{"compound": "monoclinic ZrO2", "space_group": "P21/c", "system": "Sc on Zr's site next to a vacancy of O, charge +2, spin 1/2, on the O site with 3 Zr at a mean 2.09 Å, about C1 symmetry, nucleus: Zr with 6 O at 2.03 to 2.26 Å, 3.61 Å from the atom with the most spin", "method": "PBEsol on HSE06 geometries", "remark": "the isotropic part lacks core polarization", "⁹¹Zr anisotropic hyperfine coupling constant b (A∥ = a + 2b) [MHz]": -0.32}
{"compound": "HfZrO4", "space_group": "Pc", "system": "La on Zr's site next to Sr on Hf's site, polar orthorhombic phase, Hf and Zr in alternate (001) planes, charge 0, spin 1/2, about C1 symmetry, nucleus: Zr with 8 O at 2.03 to 2.59 Å, 2.2 Å from the atom with the most spin", "method": "DD-PBE0 on HSE06 geometries", "remark": "the defect's images may have set the spin's place; the isotropic part lacks core polarization", "⁹¹Zr anisotropic hyperfine coupling constant b (A∥ = a + 2b) [MHz]": 0.68}